First-principles data

With CCSD(T)//ωB97X-D3(BJ), we obtain for the gas-phase dissociative electron attachment e⁻ + GeHI → GeH⁻ + I (remark: not checked against measurements) an E_th (thermochemical, 0 K) of 1.57 eV.

Calculations on the gas-phase dissociative electron attachment e⁻ + SiI(NMe2) → SiI⁻ + NMe2 with PBE0-D3(BJ)//ωB97X-D3(BJ) (remark: not checked against measurements) yield an E_th (thermochemical, 0 K) of 2.20 eV.

With r2SCAN-D4//ωB97X-D3(BJ), we obtain for the gas-phase dissociative electron attachment e⁻ + PH2(SiMe3) → PH2 + SiMe3⁻ (remark: not checked against measurements) an E_th (thermochemical, 0 K) of 2.33 eV.

Calculations on the electron-attachment-induced cleavage of vapor-phase GeI₂ into neutral GeI and the atomic iodine anion with PBE0-D3(BJ)//ωB97X-D3(BJ) (remark: not checked against measurements) yield an E_th (thermochemical, 0 K) of -0.23 eV.